Calculated properties

When a Ni atom occupying an Al lattice site in sapphire (aluminium oxide) (charge -1, spin 1, about C3 symmetry, nucleus: Al with 6 O at 1.83 to 2.01 Å, 2.76 Å from the atom with the most spin, mean of 3 alike) is calculated with r2SCAN on HSE06 geometries, the ²⁷Al quadrupolar coupling constant is 1.61 MHz and the local spin population from Voronoi analysis is -0.001 electrons.